Calculated properties

elementary step CH3CH2I* → CH2CH2I* + H* on EtCp-covered Ru(0001) (1.9 EtCp nm⁻²), 1.59 nm² surface supercell
functional: rev-vdW-DF2
remark: this method missed its lab check on clean surfaces' barriers; any barrier to entering the layer is left out; the saddle is mainly another motion than the bond's breaking; a reactant or product has no intact minimum; further bonds break past the saddle
energy of the transition state relative to the gas-phase reactant: -1.16 eV

MoO2I2(ads) → MoO2I(ads) + I(ads) on Mo(110) at a C precoverage of 8.9 nm⁻², 1.12 nm² surface supercell
functional: rev-vdW-DF2
remark: this method missed its lab check on clean surfaces' barriers; the layer has a lower arrangement that the search missed; the surface itself rearranges; the layer rearranges into a higher form than its reference, and a lower one may exist; may include a further rebuilding of the surface
energy of the transition state relative to the gas-phase reactant: -6.60 eV